TiB4 (space group P6/mmm) was studied in r²SCAN, where its density ρ equals 3.90 g/cm³, its decomposition energy ΔEd (compound minus competing phases) equals 344 meV per atom, its cohesive energy equals 6.22 eV atom⁻¹ and its DOS at the Fermi level equals 0.26 per eV per atom.
Within r²SCANh, Mg₁₅GaSi₁₅BAs₃₂ (space group P1) is found to have a density ρ of 3.69 g/cm³ and a decomposition energy ΔEd (compound minus competing phases) of 37 meV per atom.
Zn₂₃Be₂S₂₄ (space group P1) was studied in r²SCAN, where its density ρ equals 4.01 g/cm³, its decomposition energy ΔEd (compound minus competing phases) equals 46 meV per atom and its cohesive energy equals 3.23 eV atom⁻¹.
Within r²SCAN, CaMg₃Pt₂Ga₂ (space group P3m1) is found to have an E_f of -0.71 eV atom⁻¹.